[r²SCAN] Y2Mn2GeSiC (Cm): ρ × λ (worst axis) = 112 ×10⁻¹⁶ Ω m², current spin polarisation P = -6 %
[r²SCAN] SrAu₆Si (#166): ρ × λ (worst axis) = 22.3 ×10⁻¹⁶ Ω m²
[r²SCAN] YAu₆Ga (#12): ρ × λ (worst axis) = 25.1 ×10⁻¹⁶ Ω m²
[r²SCAN] Mg3Ag2Sn (P4/mmm): ρ × λ (worst axis) = 13.7 ×10⁻¹⁶ Ω m²
[r²SCAN] CrAgAu6 (P4/mmm): ρ × λ (worst axis) = 14.7 ×10⁻¹⁶ Ω m², current spin polarisation P = -14 %
[r²SCAN] Rh2ZnSn (P4/mmm): ρ × λ (worst axis) = 22.0 ×10⁻¹⁶ Ω m²
[r2SCAN+rVV10] La₅YTe₆ (#12): ρ × λ (worst axis) = 16.6 ×10⁻¹⁶ Ω m²
[r²SCAN] Ta₅Ge₃C (#193): ρ × λ (worst axis) = 36.4 ×10⁻¹⁶ Ω m²
[r2SCAN+rVV10] Y₈SiTe₄Se₃ (#166): ρ × λ (worst axis) = 44.2 ×10⁻¹⁶ Ω m²
[r²SCAN] Nb₁₄RuPd (#65): ρ × λ (worst axis) = 11.5 ×10⁻¹⁶ Ω m²
[r²SCAN] BaSn (#63): ρ × λ (worst axis) = 237 ×10⁻¹⁶ Ω m²
[r²SCAN] Sr₃Zn₃In (#63): ρ × λ (worst axis) = 58.2 ×10⁻¹⁶ Ω m²